DFT results

Calculations on CdMgTe5Zn3 [R3m] with SG4 yield a formation energy from the elements of -0.41 eV/atom.
Calculations on m-zirconium oxide (-3.6% [010] uniaxial strain, lateral dimensions fixed) with DFT-PBEsol yield a total energy per atom referenced to zero strain of 18.59 meV atom⁻¹ and a stress along the uniaxial loading direction (positive for tension) of -11.99 GPa.